compound; symmetry; system; method; result
InAl3P3Sb; Cm, #8; -; M05; calculated VBM–CBM gap 1.87 eV
Ni2Zn2Ge; P-3m1, #164; (10-10) slab, 10.2 Å film; r2SCAN; calculated VBM–CBM gap 0.00 eV
RbSnInCl6; P312, #149; (11-20) slab, 3.5 Å film; r2SCAN; IP 7.06 eV
ordered Cs0.75Na0.25Te; Immm, #71; -; r2SCAN+D3(BJ); atomic volume 48.5 Å3/atom